| Formula | Symmetry | Case | Method | dNN(F) at the dislocation core, q = 0 [Å] | Löwdin Q(F), core site, charge state 0 [e] | Separation between the most favourable binding site and the centre of the dislocation core in charge state 0 [Å] | ΔV/V (Voronoi) of its most favorable site in the clean core (q = 0) [%] |
|---|---|---|---|---|---|---|---|
| cubic GaSb (gallium(III) antimonide) | No. 216 | F_i at the Ga-terminated core of the 90° Shockley partial, Burgers vector 1/6⟨112⟩, line along ⟨110⟩, glide plane (111), core structure: glide set, with the double-period reconstruction, one defect per 17.3 Å of line | r2SCAN meta-GGA | 1.91 | -0.46 | 1.8 | -1.3 |